DFT results

* amorphous SiO2 film surface with an areal OH density of 4.1/nm², reaction [C2H3O2]* + Hf(NEtMe)4 → NEtMe* + [C2H3O2]Hf(NEtMe)3 (Hf(NEtMe)4 = tetrakis(ethylmethylamido)hafnium) at a full inhibitor layer of acetic acid (bound by AcOH + OH* → C2H3O2* + H2O; 3.4 per nm²), less one molecule per cell,, 1.45 nm² surface unit cell, gas-phase pressure of 10 Pa: transition-state theory on r2SCAN+rVV10 (remark: not checked against measurements; from a constrained structure, not a true saddle; one patch of a glass that a learned potential made; the slab has a lower form; with estimated vibrations) log10 of the net rate per site in s⁻¹, ignoring competing reactions (150 °C) -5.2, log10 of the net rate per site in s⁻¹, ignoring competing reactions (250 °C) -5.8, log10 of the net rate per site in s⁻¹, ignoring competing reactions (350 °C) -6.1